formula, system, functional, remark, mean metal–ligand bond distance ⟨d⟩ in metal layer 7 numbered from the positive polar face [Å], mean metal–ligand bond distance ⟨d⟩ in metal layer 8 numbered from the positive polar face [Å]
unsupported (111) nanosheet comprising 8 cationic layers of orthorhombic Pca21-Hf₀.₅Zr₀.₅O₂, "polarization along c, alternating Hf and Zr planes, 1 F⁻ adsorbed on the positive surface and as many O replaced by F on the negative surface per 45 Å² cell", r2SCAN+rVV10, not checked against measurements, 2.139, 2.115